Calculated properties

tetragonal CrGaBr2F (space group P4/mmm, #123), ↑↓↑↓ spin stacking of (110) planes | TASK | largest local magnetic moment (spin contribution): 3.795 Bohr magnetons
cubic BaCaRuInO6 (space group F-43m, #216), lattice fixed to that of BaCaRuAlO6 | MVS | largest local magnetic moment (spin contribution): 2.068 Bohr magnetons
RbNdS2 (space group R-3m), +4.5% shear strain between [0001] and [11-20] | PBEsol (remark: doubtful: the cells may be in different spin or electronic states, so their differences needn't come from the stated change) | largest local magnetic moment (spin contribution): 2.910 Bohr magnetons | E(ε) − E(0): -15.12 meV per atom
monoclinic CuWO3F2 (space group P21/m, #11), at 8 gigapascals | PBEsol | largest local magnetic moment (spin contribution): 0.681 Bohr magnetons
iron chloride (FeCl3), 2D sheet | HSEsol (remark: not the ground state) | largest local magnetic moment (spin contribution): 4.083 Bohr magnetons
CaCrH6 (space group R-3) | r²SCAN (remark: doubtful: two programs disagree under PBEsol) | largest local magnetic moment (spin contribution): 2.233 Bohr magnetons
hexagonal tungsten vanadium telluride (W3VTe8) (space group P-6m2, #187) | r²SCAN+rVV10 | largest local magnetic moment (spin contribution): 1.208 Bohr magnetons
trigonal vanadium tin platinum sulfide (VSn2Pt2S10) (space group P-3m1, #164) | r²SCAN+rVV10 | largest local magnetic moment (spin contribution): 1.316 Bohr magnetons